Simulation summary

1. Sn4As3 (R-3m): r2SCAN0 (remark: the same as without the splitting, since it is a metal in r²SCAN0) highest zone-center phonon frequency with LO-TO splitting 184 cm-1
2. rock salt AgBr: r2SCAN+D3 highest zone-center phonon frequency with LO-TO splitting 132 cm-1, zone-centre longitudinal optic mode frequency 132 cm-1 [measured: zone-centre LO phonon = 17 meV, or 137 cm⁻¹ (low temperature)]
3. scheelite-type BaMoO4: r2SCAN+rVV10 highest zone-center phonon frequency with LO-TO splitting 916 cm-1
4. Li2GeO3 (Cmc21): r2SCAN0 highest zone-center phonon frequency with LO-TO splitting 941 cm-1
5. LiF (Fm-3m): r2SCAN+rVV10 highest zone-center phonon frequency with LO-TO splitting 667 cm-1, zone-centre longitudinal optic mode frequency 667 cm-1 [measured: zone-centre LO phonon = 637 cm⁻¹]
6. spinel ZnCo2O4: r²SCAN highest zone-center phonon frequency with LO-TO splitting 725 cm-1
7. diamond cubic Sn: HSE06+D3 (remark: the same as without the splitting, since it has no polar mode) highest zone-center phonon frequency with LO-TO splitting 204 cm-1 [measured: zone-centre LO phonon = 6 THz (α, 90 K, inelastic neutron scattering)]
8. NdGaO3 (Pnma): BLYP highest zone-center phonon frequency with LO-TO splitting 595 cm-1
9. CuAs2O4 (P42/mbc): GGA-PBE highest zone-center phonon frequency with LO-TO splitting 734 cm-1
10. TmPO4 (I41/amd): r2SCANh highest zone-center phonon frequency with LO-TO splitting 1214 cm-1
11. alpha-MoO3: GGA-PBE (remark: it relaxed far from the starting structure) highest zone-center phonon frequency with LO-TO splitting 1024 cm-1
12. rock salt CdO: revPBE+D3 (remark: the same as without the splitting, since it is a metal in revPBE+D3) highest zone-center phonon frequency with LO-TO splitting 254 cm-1 [measured: zone-centre LO phonon = 527 cm⁻¹ (cubic)]
13. FeSb2O4 (P42/mbc): GGA-PBE highest zone-center phonon frequency with LO-TO splitting 677 cm-1
14. YAG (Y3Al5O12) (Ia-3d): r2SCAN+D3 highest zone-center phonon frequency with LO-TO splitting 876 cm-1
15. cubic BaZrO3 (Pm-3m): BLYP highest zone-center phonon frequency with LO-TO splitting 644 cm-1
16. PbF2 (Fm-3m): revPBE highest zone-center phonon frequency with LO-TO splitting 300 cm-1, zone-centre longitudinal optic mode frequency 300 cm-1 [measured: zone-centre LO phonon = 337 cm⁻¹ (fluorite, single crystal, 295 K)]
17. wulfenite (PbMoO4): LDA highest zone-center phonon frequency with LO-TO splitting 888 cm-1
18. chalcopyrite CuGaS2 (I-42d): PBE0 highest zone-center phonon frequency with LO-TO splitting 399 cm-1
19. double perovskite Ba2MgWO6: GGA-PBEsol highest zone-center phonon frequency with LO-TO splitting 806 cm-1
20. rock salt LiBr (Fm-3m): BLYP highest zone-center phonon frequency with LO-TO splitting 302 cm-1, zone-centre longitudinal optic mode frequency 302 cm-1 [measured: zone-centre LO phonon = 325 cm⁻¹ (NaCl type, infrared reflectivity oscillator fit)]
21. KV4O10 (Cmcm): PBE+U (remark: the same as without the splitting, since it is a metal in PBE+U) highest zone-center phonon frequency with LO-TO splitting 1041 cm-1
22. monoclinic CuO: optB86b-vdW (remark: the same as without the splitting, since it is a metal in optB86b-vdW) highest zone-center phonon frequency with LO-TO splitting 527 cm-1
23. xenotime TbPO4: revPBE highest zone-center phonon frequency with LO-TO splitting 1118 cm-1
24. alpha-Na3PS4: LDA highest zone-center phonon frequency with LO-TO splitting 556 cm-1